Crystal & Space group & Method & Result \\
\hline
MoTeS & P$\bar{3}$m1, #164 & r2SCAN+rVV10 & B$_{0}$ 45 GPa \\
NiSn$_{2}$ & Fm$\bar{3}$m, #225 & PBEsol & G 36 GPa; Young's modulus E 97 GPa \\